At the HSE06 level, Cl on O's site next to Hf on Zr's site in monoclinic ZrO2 [P21/c] (charge 0, spin 1/2, on the O site with 3 Zr at a mean 2.09 Å, about C1 symmetry, nucleus: Zr with 7 O at 2.06 to 2.30 Å, 3.3 Å from the atom with the most spin) (remark: hardly checked against measurements for such a metal; the orbital term is left out, and may be large; the isotropic part lacks core polarization) shows an axial hyperfine parameter b of ⁹¹Zr (defined by A∥ = a + 2b) of -0.68 MHz.

At the r²SCAN on HSE06 geometries level, a Zr-for-Y substitution in bixbyite Y2O3 (charge 0, spin 1/2, on the Y site with 6 O at a mean 2.28 Å, about C3 symmetry, nucleus: Zr with 6 O at 2.17 to 2.25 Å, part of the defect and with the most spin) (remark: hardly checked against measurements for such a metal; the orbital term is left out, and may be large; the isotropic part lacks core polarization; in a test radical the isotropic part was over 25% off the all-electron value) shows an axial hyperfine parameter b of ⁹¹Zr (defined by A∥ = a + 2b) of -8.14 MHz.

According to DD-PBE0 on HSE06 geometries, Ta on Hf's site next to a vacancy of O in HfZrO4 [Pc] (polar orthorhombic phase, Hf and Zr in alternate (001) planes, charge -2, spin 1/2, on the O site with 1 Hf and 2 Zr at a mean 2.11 Å, about C1 symmetry, nucleus: Zr with 6 O at 2.16 to 2.46 Å and 1 Ta at 2.83 Å, 2.83 Å from the atom with the most spin) (remark: hardly checked against measurements for such a metal; the isotropic part lacks core polarization) has an axial hyperfine parameter b of ⁹¹Zr (defined by A∥ = a + 2b) of 4.04 MHz.

At the PBEsol on HSE06 geometries level, F on O's site next to Y on Zr's site in ZrSiO4 [I41/amd] (charge +1, spin 1/2, about C1 symmetry, nucleus: Zr with 8 O at 2.07 to 2.31 Å, 2.2 Å from the atom with the most spin) (remark: the isotropic part lacks core polarization) shows an axial hyperfine parameter b of ⁹¹Zr (defined by A∥ = a + 2b) of 0.33 MHz.